Formula  Space group  Case  Method  Remark  Result
cubic V2WFe  Fm-3m, #225  (110) surface plane, 4.2 Å film  HSE06  -  work function 4.59 eV
orthorhombic Sc8BiSb3S4  Fmm2, #42  -  vdW-DF3-opt2  -  density of states within about 0.4 eV of the Fermi level 0.516 states/eV per atom; energy of mixing from Sc2SbS and Sc2BiS in the Pmmn structure 1.840 meV/atom
tetragonal CoNi2Ga3  P4/mmm, #123  -  PBEsol+DMFT  -  largest lasting moment of a d shell in the paramagnet 0.221 μB; largest instantaneous moment of a d shell 1.386 μB
triclinic Zn2GaMg  P-1, #2  -  N12  -  density of states within about 0.4 eV of the Fermi level 0.320 states/eV per atom
triclinic Y2Pd3Pt3Si  P1, #1  -  r2SCAN  doubtful: the cell and its end members may not have kept one structure  energy of mixing from Y2Pt6Si and Y2Pd6Si in the R-3m structure -19.66 meV/atom
monoclinic CaY2Se4  P2/m, #10  As-for-Se substitution (4-fold site), 1 in 16  r²SCAN+D3(BJ)-ATM  -  theoretical gap between filled and empty levels 0.407 eV
NiAs-type AlP  -  Ge-for-P substitution, 1 in 24  r2SCAN  -  lattice constant a 3.615 Å; lattice constant c 5.694 Å; mean distance from the doped site to its 6 nearest neighbours 2.594 Å; change in volume per atom 0.766 %
InCrO3  Pnma  (100) surface, 5.4 Å film  HSE06  not the ground state  ionization energy 6.21 eV